At the WC level, Y2ScAg3S6 (P31m) (remark: doubtful: it includes the strain energy of another functional's geometry) shows an energy of mixing from YAgS2 and ScAgS2 in the P3m1 structure of 6.292 meV/atom.